First-principles data

GaAs (F-43m, #216), Se substituting for As at the Ga core of a 30° Shockley partial, Burgers vector 1/6⟨112⟩, line along ⟨110⟩, glide plane (111), core structure: glide set, with its core atoms paired along the line, one defect per 16.0 Å of line; r²SCAN; distance from Se to its nearest atom (in the bulk, charge +1): 2.56 Å; Löwdin charge of Se (in the bulk, charge +1): 0.00 e